{"compound": "gallium monoarsenide", "system": "tantalum in an interstitial position, charge +1, spin 1, about C3v symmetry, nucleus: As with 4 Ga at 2.38 to 2.46 Å, 5.08 Å from the atom with the most spin, mean of 3 alike", "method": "PBEsol on HSE06 geometries", "remark": "the isotropic part lacks core polarization; in a test radical the isotropic part was over 25% off the all-electron value", "isotropic ⁷⁵As hyperfine coupling a [MHz]": 24.0, "axial ⁷⁵As hyperfine coupling b (A∥ = a + 2b) [MHz]": 1.78}